Calculated properties

formula, system, theory, remark, transition level ε(+1/-1) measured down from the CBM [eV], transition level ε(+1/-1) measured from the VBM [eV]
N on O's site in amorphous InGaZnO4 of low density (4.75 g/cm³), "at an O site originally bonded to Ga at 1.82 Å, In at 2.15 Å, In at 2.16 Å", DD-PBE0, "a learned potential made the glass; not checked against measurements, and a related check on crystals missed; one site in one model", 1.94, 2.28